We ran r²SCAN+U+rVV10 on CoMn₃O₈ (cobalt manganese oxide) (R3̄m) (temp. 300 K) and found that its lattice thermal conductivity within one 100 nm grain (a) is 72 W/(m K), its lattice thermal conductivity within one 100 nm grain (b) is 72 W/(m K) and its lattice thermal conductivity within one 100 nm grain (c) is 2.6 W/(m K).